First-principles data

| Formula | Symmetry | Case | Theory | Remark | Result | experiment |
|---|---|---|---|---|---|---|
| monoclinic As2Te3 | C2/m | - | HSE06@PBE | - | theoretical direct gap Eg,dir 0.803 eV | band gap 1.0 eV (monoclinic, 0 K) |
| tetragonal K2BrI | P4/mmm | sheared by +4.5% between the [100] and [001] axes | WC | - | theoretical electronic band gap 3.04 eV | - |
| trigonal MoSeTe | P-3m1 | - | LDA | doubtful: it includes the strain energy of another functional's geometry | formation energy per atom -0.49 eV/atom | - |
| monoclinic Ti2SiTe6 | C2/m | -2% isotropic strain within the (001) plane | r2SCAN+rVV10 | - | average DOS within approximately ±0.2 eV of the Fermi level 0.422 states/eV per atom | - |
| HfWSi2 | P4/mmm | - | PBEsol | - | average DOS within approximately ±0.2 eV of the Fermi level 0.623 states/eV per atom; ⟨vF⟩ 3.856 10⁵ m/s | - |
| tetragonal CuPr2S4 | I4/mmm | under 2 GPa pressure | MACE-MPA-0 (machine-learned potential) | - | V/N 21.1 Å3/atom | - |
| orthorhombic Cu3Co3La2 | Pmmm | ε_biax = +2.4% in the (001) plane, all other strains zero | RPBE | doubtful | average DOS within approximately ±0.2 eV of the Fermi level 0.695 states/eV per atom | - |
| trigonal Nb3Ti3C4Si2 | P3m1 | - | SevenNet-l3i5 (machine-learned potential) | - | lowest optical-branch frequency at the BZ center (negative for an imaginary mode) 61.95 cm-1 | - |
| cubic Zn3Ni2Si | Fd-3m | under 9 GPa pressure | MACE-MPA-0 (machine-learned potential) | - | V/N 12.1 Å3/atom | - |
| orthorhombic NdOCl | Cmme | - | r2SCAN | doubtful | harmonic mean of the directional hole effective masses 5.094 m₀ | - |
| trigonal Sc2Ge2Te5 | P-3m1 | - | r2SCAN+SOC | - | electron band mass 0.20 m₀ | - |
| α-AlLiO2 | - | +0.5% isotropic strain within the (0001) plane | WC | without LO-TO splitting | highest optical phonon frequency at Γ 718 cm-1 | - |